Simulation summary

At the HSE06 level, the (1 1 0) CsZn2HP2O8 surface in Cmce, #64 (outermost layer O (out of PO), subsurface O, P (out of PO) and O, from the bulk band edges) shows a conduction band minimum below the vacuum level of 2.6 eV.

At the r²SCAN+rVV10 level, the (2 0 -1) ordered AgAlTe0.5Se1.5 surface in C2, #5 (outermost layer Se, subsurface Al, from the bulk band edges) shows a conduction band minimum below the vacuum level of 4.2 eV.